DFT results

Within AM05, a neutral Ge vacancy in SnGeO4 [Cmmm] (24-atom cell) is found to have a net spin moment of the cell of 3.948 μB and a largest spin moment on one atom of 0.570 μB.
As substituting for Te (site 2 of 2) in CsRbIn2Te4 [C2] (1 in 16) was studied in PBEsol, where its net spin moment of the cell equals 1 μB and its largest spin moment on one atom equals 0.335 μB.
Within MS2, a neutral Cd vacancy in Mg2CdZnO4 [P3m1] (32-atom cell) is found to have a net spin moment of the cell of 2 μB and a largest spin moment on one atom of 0.457 μB.
Aluminum-site cadmium in Sc$_{2}$LaAlO$_{6}$ [R3] (1 in 4) was studied in PBE, where its net spin moment of the cell equals 1 μB and its largest spin moment on one atom equals 0.132 μB.
A neutral vacant germanium site (site 2 of 2) in ordered Ge$_{0.75}$Si$_{0.25}$O$_{2}$ [P2/m] (48-atom cell) was studied in PBE (remark: doubtful: the moment doesn't fit the electron count, so bands are partly filled on this k-mesh), where its net spin moment of the cell equals 3.385 μB and its largest spin moment on one atom equals 0.276 μB.
Within PBE0, molybdenum-site bismuth (next to 6 Se) in ordered MoS$_{0.5}$Se$_{1.5}$ [P3m1] (1 in 8) (remark: doubtful: the moment doesn't fit the electron count, so bands are partly filled on this k-mesh) is found to have a net spin moment of the cell of 0.500 μB and a largest spin moment on one atom of 0.132 μB.
Within r²SCAN, P substituting for O (site 1 of 2) in NaO [P31m] (1 in 18) is found to have a net spin moment of the cell of 1 μB and a largest spin moment on one atom of 0.280 μB.
A neutral Sc vacancy (site 2 of 2) in YScInN3 [P3m1] (36-atom cell) was studied in PBEsol (remark: doubtful: the moment doesn't fit the electron count, so bands are partly filled on this k-mesh), where its net spin moment of the cell equals 2.091 μB and its largest spin moment on one atom equals 0.230 μB.
Hafnium-site aluminum (4-fold site) in Hf$_{3}$N$_{4}$ [I4$_{1}$/amd] (1 in 12) was studied in LAK, where its net spin moment of the cell equals 0.983 μB and its largest spin moment on one atom equals 0.080 μB.
Al substituting for Ge (site 1 of 3) in Ge3Si3N8 [Cc] (1 in 6) was studied in r²SCAN (remark: doubtful), where its net spin moment of the cell equals 0.499 μB and its largest spin moment on one atom equals 0.087 μB.
Within PBE, fluorine-site oxygen in CaF$_{2}$ [I4/mmm] (under -2% of biaxial strain in the (001) plane, 25% O) is found to have a net spin moment of the cell of 1 μB and a largest spin moment on one atom of 0.831 μB.
Lanthanum-site hafnium in KLaTi$_{2}$O$_{6}$ [P4/mmm] (1 in 4) was studied in HSEsol (remark: doubtful), where its net spin moment of the cell equals 0.000 μB and its largest spin moment on one atom equals 0.000 μB.
Silicon-site indium (6-fold site) in GeSi$_{2}$N$_{4}$ [R3m] (1 in 8) was studied in PBE (remark: doubtful), where its net spin moment of the cell equals 0.251 μB and its largest spin moment on one atom equals 0.018 μB.
Within PBE, indium-site titanium in In$_{2}$GaAlO$_{6}$ [P-6m2] (1 in 6) (remark: doubtful: the moment doesn't fit the electron count, so bands are partly filled on this k-mesh) is found to have a net spin moment of the cell of 0.686 μB and a largest spin moment on one atom of 0.562 μB.
Magnesium-site antimony in chalcopyrite MgSnAs$_{2}$ (1 in 8) was studied in PBEsol (remark: doubtful), where its net spin moment of the cell equals 0.242 μB and its largest spin moment on one atom equals 0.025 μB.
A neutral arsenic self-interstitial in CuPt-ordered Ga$_{0.5}$Al$_{0.5}$As (28-atom cell) was studied in PW91 (remark: doubtful: the moment doesn't fit the electron count, so bands are partly filled on this k-mesh), where its net spin moment of the cell equals 0.765 μB and its largest spin moment on one atom equals 0.112 μB.